First-principles data

r²SCAN+SOC gives the (010) surface plane of Ag₂In intermetallic (space group #62) (8.4 Å film) (remark: doubtful) an average DOS within approximately ±0.2 eV of the Fermi level of 0.295 states/eV per atom.
LAK predicts that ZrMo₂Ga₄ intermetallic (space group #139) has an average DOS within approximately ±0.4 eV of the Fermi level of 0.477 states/eV per atom.
rev-vdW-DF2 predicts that W2ReS6 (space group Cm) has an average DOS within approximately ±0.2 eV of the Fermi level of 0.496 states/eV per atom.
HSE06 hybrid DFT predicts that Co₂PtAl₃ intermetallic (space group #10) has a theoretical E_gap of 0.00 eV.
PBEsol+D3(BJ) gives BaGeAsP (space group #24) an average volume per atom of 25.6 Å³/atom.
r2SCAN meta-GGA gives Pd2Ag5 (space group C2/m) an average DOS within approximately ±0.4 eV of the Fermi level of 0.261 states/eV per atom.
DFT (PBEsol) predicts that Ta2VW3 (space group P4/mmm) has a formation energy of -0.07 eV atom⁻¹.
SevenNet-0 (machine-learned potential) gives Tl5BiSe4 (space group C2/m) an average volume per atom of 34.9 Å³/atom.
r2SCAN meta-GGA predicts that Be incorporated on the Cr sublattice (12-fold site) in Cr₂₃C₆ (chromium carbide) (space group #225) (1 in 23) has an average DOS within approximately ±0.4 eV of the Fermi level of 0.762 states/eV per atom.
DFT (PBEsol) predicts that CaPb₂SnTeS₃ (space group #6) has an isotropic shear modulus μ (Hill approximation) of 25.00 GPa, an aggregate Young's modulus Y (VRH) of 63.72 GPa, a highest Gamma-point phonon wavenumber of the calculated cell of 232.2 1/cm, an energy relative to the composition-weighted average of CaPb₂SnTe₄ and CaPb₂SnS₄ in their P2/m forms of 25.66 meV/atom, a Poisson's ratio (Voigt–Reuss–Hill average) of 0.275 and an aggregate compressional wave velocity VP of 3.603 km/s.
HSE06 hybrid DFT predicts that a neutral native Y interstitial in Y₆NiIn₂ intermetallic (space group #189) (27-atom cell, from the pure elements) (remark: doubtful: it includes the strain energy of another functional's geometry) has a defect formation energy of 2.05 eV.
r2SCAN meta-GGA gives TaW3Mo8 (space group Immm) an average volume per atom of 15.9 Å³/atom.
DFT-LDA gives Ge₆SiC (space group #1) an average DOS within approximately ±0.4 eV of the Fermi level of 0.119 states/eV per atom.
r²SCAN+rVV10 gives the (010) surface plane of ordered ZnS₀.₄Se₀.₂Te₀.₄ (space group #8) (8.1 Å film) an electron affinity of 3.29 eV.
HISS gives Na3TaS4 (space group I-42m) a theoretical direct gap Eg,dir of 4.472 eV.
DFT-LDA gives the (100) surface of Sc5Al3 (space group I4/mmm) (4.3 Å film) a work function φ of 3.17 eV.